Calculated properties

Task: estimate the rev-vdW-DF2 result for the reaction IrCp(CO)2* → IrCp(CO)* + CO* on Ir(211) precovered with 1.6 (Cp) per nm² (simulation cell of 1.82 nm² in the surface plane).
Answer: d_TS(Ir-C), breaking bond 2.32 Å, modulus of the imaginary harmonic frequency of the transition structure on a rigid slab 157 cm⁻¹, transition-state net Bader charge of the adsorbate -0.40 e and zero-point energy correction to the forward activation energy -0.02 eV

Q: What does B3LYP-D4/C-PCM give for aqueous-phase scission of the tantalum–oxygen bond in TaO(OH)2-OTaO(OH)2 (a molecular model for Ta2O5) by HF (extra explicit waters: 4, etchant: 1 M, path: new group binds to the metal first) (remark: this method missed its lab check; the vibrations don't confirm a saddle; the metal has fewer neighbors than in many solids, so may react far more easily than its film; the metal may hold too few waters; ωB97M-V's barriers on metals are below measured ones; forms with a further bridge, which can be much lower, were left out)?
A: The increase in Gibbs energy at 25 °C across the pair of points setting the barrier in ωB97M-V is 60.4 kJ mol⁻¹.

Q: What does rev-vdW-DF2 give for gaseous In2(C8H18As)2(Et)4 in the saturated vapor over solid In2(C8H18As)2(Et)4 (C8H18As has SMILES CC(C)(C)[As-]C(C)(C)C) (P2/c molecular crystal with 2 formula units in the primitive unit cell) (remark: this method missed its lab check on differences between like compounds; melting and decomposition are ignored; this method overstates metal-organics' vapor pressures, on average over tenfold; this functional's sublimation energies depend on the pseudopotentials)?
A: The molar fraction at a saturation vapour pressure of 1 Torr is 0.92.

Task: estimate the HSE06 result for Na on Zn's site next to a vacancy of O in wurtzite ZnO [P63mc] (net spin 1 μB at charge 0 and 0 μB at charge -1) (remark: one charge is never the lowest (negative U)).
Answer: (-/0) acceptor level above the valence band 1.99 eV and (-/0) acceptor level below the conduction band 0.56 eV